Ti(N(CH3)2)2Cp adsorbed on Al-terminated γ-TiAl(110) | rev-vdW-DF2 | d$_{min}$(Ti–Al), adsorbate Ti to surface Al 2.97 angstrom | minimum Ti-Ti bond length between adsorbate and surface 3.05 angstrom | d$_{min}$(N–Al), adsorbate N to surface Al 1.96 angstrom | maximum Ti-N bond length within the adsorbate 2.30 angstrom | maximum C-N bond length within the adsorbate 1.48 angstrom | maximum Ti-C bond length within the adsorbate 2.43 angstrom